First-principles data

- rhombohedral ClF3Pb2 (R3m): SevenNet-0 (machine-learned potential) (remark: without LO-TO splitting) ω_max(Γ) 294 1/cm
- CdHgS2 (P3m1): PET-OMat-S (machine-learned potential) atomic volume 26.6 Å³ per atom
- rhombohedral CrFe3O6 (R3), ε_biax = +2% in the (0001) plane: rigid-ion Morse (force field) E_strained − E_unstrained 9.368 meV/atom, average in-plane stress (σxx + σyy)/2 (tensile > 0) 7.703 GPa
- monoclinic Mn3Sn2V3 (Pm): DFT (LDA) (remark: doubtful) density of states within about 0.2 eV of the Fermi energy 0.795 states/eV per atom, degree of spin polarisation around EF 13.24 %, maximum spin magnetic moment on a single atom 2.090 μB